Computed values

- KTa30W4Sb4 [P4/mmm, tetragonal]: r²SCAN+rVV10 bulk modulus 104 GPa
- Ni2PtGa [P4/mmm, tetragonal]: PBEsol bulk modulus 219 GPa